Computed values

formula, symmetry, functional, ρ × λ (worst axis) [×10⁻¹⁶ Ω m²]
La2Pt3, "Fdd2, no. 43", DFT-r2SCAN, 37.7
MgZn7Ga12, "R-3, no. 148", DFT-r2SCAN, 13.0
Rh3PdSn2, "Pmc21, no. 26", DFT-r2SCAN, 30.9
Ba3Ag3Al, C2/m, DFT-r2SCAN, 52.1